Simulation summary

- HfO2(-111) (monoclinic, hydroxylated, 2.3 terminal OH nm⁻² + 2.3 bridging OH nm⁻²), surface Hf atom (bonded to 6 O, and to O of the adsorbate; 1.8 Å below the adsorbate-free surface's top heavy atom; one of 2 alike) beside reacted CF3COOH (split into C2F3O2 (on Hf) and H (on O)), coverage 0.76 per nm²: r²SCAN on r²SCAN+rVV10 geometries (remark: other products may be lower) Bader charge of Hf (ground state) 2.67 e, Bader charge of Hf (with the core hole, counting its charge) 2.81 e
- monoclinic HfO2(001) between TiN(111) electrodes, Hf atom (bonded to 4 O at 2.02 to 2.34 Å and 1 Ti at 2.87 Å; 2.6 Å into the monoclinic HfO2(001) from the electrode's outer plane) in a stack: r²SCAN (remark: one small model of the interface) Bader charge of Hf (ground state) 1.56 e, gain of electrons on the atom with a core hole (in the bands within about 1 eV of the Fermi level) 0.44
- ordered Hf0.5Zr0.5O2 in Pc, no. 7, hafnium vacancy, polar orthorhombic phase, Hf and Zr in alternate (001) planes, charge -2, atom: Hf with 6 O at 2.01 to 2.22 Å, 3.9 Å from the defect: r²SCAN Bader charge of Hf (ground state) 2.61 e, change in the Bader charge of Hf (from the perfect crystal) -0.05 e
- hydroxylated α-Al2O3(0001) (15.3 bridging OH/nm²), Hf atom (in C12H27HfO3; bonded to 3 O, and to 3 O of the surface) of the adsorbed product of the step O-H* + Hf(OtBu)4 → O-Hf(OtBu)3* + tBuOH, coverage 0.73 per nm²: r²SCAN on r²SCAN+rVV10 geometries (remark: the product may have lower forms) Bader charge of Hf (ground state) 2.64 e, Bader charge of Hf (with the core hole, counting its charge) 2.79 e, adsorbate's gain of Bader electrons with the core hole (which overstates the charge transfer) 0.30
- α-cristobalite SiO2(101) with 4.9 single silanols per nm², Hf atom (in C8H22HfN3; bonded to 3 N, and to 2 O of the surface) of the adsorbed product of the step O-Hf(NEt2)3* + NH3 → O-Hf(NH2)(NEt2)2* + HNEt2 (earlier: Hf(NEt2)4 binds at O-H and loses NEt2 as HNEt2), coverage 0.61 per nm²: r²SCAN on r²SCAN+rVV10 geometries (remark: the product may have lower forms) Bader charge of Hf (ground state) 2.44 e, Bader charge of Hf (with the core hole, counting its charge) 2.48 e, adsorbate's gain of Bader electrons with the core hole (which overstates the charge transfer) 0.22
- β-Si3N4(0001) with 6.0 OH and 6.0 NH per nm², Hf atom (bonded to 4 Cl, and to O of the surface) of intact adsorbed HfCl4, coverage 0.67 per nm²: r²SCAN on r²SCAN+rVV10 geometries (remark: the surface is metastable, as it has a lower form; a bond of the surface opens) Bader charge of Hf (ground state) 2.44 e, Bader charge of Hf (with the core hole, counting its charge) 2.47 e, adsorbate's gain of Bader electrons with the core hole (which overstates the charge transfer) 0.25
- TiN(111), with a full layer of O in the places of the next N, and H on one O in three, Hf atom (bonded to 4 F, and to O of the surface) of intact adsorbed HfF4, coverage 1.08 per nm²: r²SCAN on r²SCAN+rVV10 geometries (remark: an idealized termination) Bader charge of Hf (ground state) 2.75 e, Bader charge of Hf (with the core hole, counting its charge) 2.72 e, adsorbate's gain of Bader electrons with the core hole (which overstates the charge transfer) 0.80
- Hf adatom on free-standing single-layer 1H-MoS2 containing three empty S columns about one ring, where it lands: r²SCAN+rVV10 Bader charge of Hf 1.34 e, Hirshfeld moment of Hf 0.00 μB, net spin moment 0 μB, shortest Hf-Mo distance 2.60 Å, shortest Hf-S distance 2.78 Å
- Ge(100)-(2×1), with one OH and one H on each dimer, and every OH on the same side of the row, Hf atom (in C6H18HfN3; bonded to 3 N, and to O of the surface) of the adsorbed product of the step O-H* + Hf(NMe2)4 → O-Hf(NMe2)3* + HNMe2, coverage 0.78 per nm²: r²SCAN on r²SCAN+rVV10 geometries (remark: the product may have lower forms) Bader charge of Hf (ground state) 2.37 e, Bader charge of Hf (with the core hole, counting its charge) 2.39 e, adsorbate's gain of Bader electrons with the core hole (which overstates the charge transfer) 0.27